DFT results

We ran r2SCAN on a carbon-on-aluminum substitution (C_Al) in 2H-AlN (charge +1) and found that its shortest C–N interatomic distance is 1.57 Å, its bond-stretching force constant k between C and its nearest N neighbor is 2.0 eV/Å², its d(C–N) for the 2nd–4th nearest N atoms is 1.59 Å and its radial force constant k_r between C and each of the 2nd to 4th closest neighbouring N atoms is 0.4 eV/Å².